We ran HSE06 on the point defect Li_Al in wurtzite aluminum nitride (charge +1, spin 3/2, about C3v symmetry, nucleus: Al with 4 N at 1.87 to 1.90 Å, 1.9 Å from the atom with the most spin, mean of 6 alike) and found that its ²⁷Al CQ is 3.92 MHz, its asymmetry parameter of the electric-field-gradient (EFG) tensor is 0.44, its net spin within the atom's Voronoi cell is -0.003 electrons, its s contribution to the site's PAW-sphere spin magnetisation is -0.003 electrons, its spin-up minus spin-down p occupation in the atom's PAW sphere is -0.005 electrons and its Nd↑ − Nd↓ in the atom's PAW sphere is 0.004 electrons.